At the HSE06 hybrid DFT level, tritin tetroxide in P21/c, monoclinic (+1.5% [001] uniaxial strain, lateral dimensions fixed) shows a theoretical minimum direct band gap of 2.739 eV. At the HSE06 hybrid DFT level, Cu6SnMoS8 in F-43m, cubic (under 4 GPa) shows a theoretical minimum direct band gap of 1.946 eV and a directional harmonic mean hole mass ⟨1/mh*⟩⁻¹ of 0.559 m₀. According to HSE06+D3, C4Br4S3 in P-1, triclinic (biaxial ε∥ = +1.5%, (010) plane) has a theoretical minimum direct band gap of 2.797 eV. According to MS1, CAl4Cl6O in R3m (remark: doubtful: it includes the strain energy of another functional's geometry) has an enthalpy of formation of -1.0 eV per atom. According to MS-B86bl, Ba3ZnSe4 in R-3c, rhombohedral has an absorption edge at α = 10 μm⁻¹ of 3.355 eV, a 589 nm reflectivity of 18.81 %, an index of refraction at 589 nm of 2.532, an imaginary part of the refractive index at 589 nm of 0.000, an index of refraction at 193 nm of 1.933 and an imaginary part of the refractive index at 193 nm of 2.024. According to PET-OMat-S (machine-learned potential), NbVN2 in P-6m2, hexagonal has a volume of 10 Å^3/atom. According to DFT (PBEsol), TlSbF6 in R-3 has an average electron effective mass of 1.06 m₀. At the DFT (PBEsol) level, Hf5Cd4Al in P4/mmm, tetragonal shows a theoretical VBM–CBM gap of 0.0 eV.